When substitutional Zr on the W site (next to 9 Al and 3 Cu) in AgAl8CuW2 (space group P312) (1 in 6) is calculated with r2SCAN, the substitution energy is -0.6 eV.

When substitutional Cu on the Mn site in Mn2Rh3Sb (space group P-3m1) (1 in 12) is calculated with PBEsol, the substitution energy is -0.1 eV.

We ran vdW-DF-C09 on substitutional Fe on the Pt site (site 3 of 3) in Pt3Si5TiV (space group P3m1) (1 in 9) (remark: doubtful: it includes the strain energy of another functional's geometry) and found that its substitution energy is -0.5 eV.

When substitutional Ge on the Nb site (6-fold site) in B2Nb3 (space group P4/mbm) (1 in 18) is calculated with PET-OMat-S (machine-learned potential), the substitution energy is 3.1 eV.

When substitutional Cd on the Al site in Al4CuNi3 (space group Im-3m) (1 in 16) is calculated with LDA (remark: doubtful: it includes the strain energy of another functional's geometry), the substitution energy is 1.5 eV.

We ran r2SCAN+rVV10 on As substituting for N in La2PtN2 (space group I4/mmm) (1 in 10) and found that its substitution energy is 1.8 eV.

We ran TPSS on substitutional Br on the Te site (next to 3 Sb) in Bi2GeSb2Te7 (space group P-3m1) (1 in 21) (remark: doubtful: it includes the strain energy of another functional's geometry) and found that its substitution energy is 0.0 eV.

We ran AM05 on substitutional Ti on the Sb site in Cu3SbSe4 (space group I-42m) (1 in 4) (remark: doubtful: it includes the strain energy of another functional's geometry) and found that its substitution energy is -2.2 eV.

When substitutional Y on the In site in delafossite silver indium oxide (space group R-3m) (1 in 7) is calculated with r2SCAN, the substitution energy is -4.7 eV.

When substitutional P on the S site in silver copper sulfide (space group Cmcm) (1 in 8) is calculated with PBEsol, the substitution energy is 0.5 eV.

When substitutional O on the N site (site 1 of 3) in N6Nb5Zr (space group P-6m2) (1 in 24) is calculated with SevenNet-0 (machine-learned potential), the substitution energy is -1.4 eV.

When substitutional Ga on the Sn site (site 1 of 5) in Ge2Si5Sn5 (space group P1) (1 in 10) is calculated with SevenNet-l3i5 (machine-learned potential), the substitution energy is -0.3 eV.